Simulation summary

Formula; Symmetry; Functional; Result
Mg6ZnGa; I4/mmm, tetragonal; DFT-r2SCAN; "minimum Mg–Ga interatomic distance 2.88 angstrom; minimum Mg–Zn interatomic distance 2.88 angstrom; d_NN(Mg–Mg) 3.11 angstrom"
PuMgAsN; R-3m, rhombohedral; DFT-r2SCAN; formation enthalpy -1.1 eV/atom
MgCdGe2As4; I-4, tetragonal; r2SCAN+rVV10; "pressure coefficient of the band gap dE_g/dP 97.5 meV/GPa; theoretical dE_g/d ln V -6.10 eV; theoretical dE_g^dir/d ln V -6.10 eV; bulk modulus −V(∂P/∂V) 62.5 GPa"
La2Ta2O5Se2; I4/mmm, tetragonal; DFT-r2SCAN; "saturation magnetization 0.069 T; spin polarization ratio at the Fermi level -6 %"
AuIn6Sn2; P-62m, hexagonal; DFT-r2SCAN; "minimum Au–In interatomic distance 2.91 angstrom; minimum In–Sn interatomic distance 3.02 angstrom"
TaIr2; C2/m; DFT-r2SCAN; average volume per atom 15 A^3/atom
Ag3NbF8; C222, orthorhombic; DFT-HSE06; "theoretical direct band gap 3.05 eV; theoretical SOC-corrected band gap 2.95 eV"
Mg4AuIn; Pmmm, orthorhombic; DFT-r2SCAN; "Au 5d projected DOS at the Fermi level (states/eV per Au atom) 0.026; In 5s projected DOS at the Fermi level (states/eV per In atom) 0.051; In 5p projected DOS at the Fermi level (states/eV per In atom) 0.74"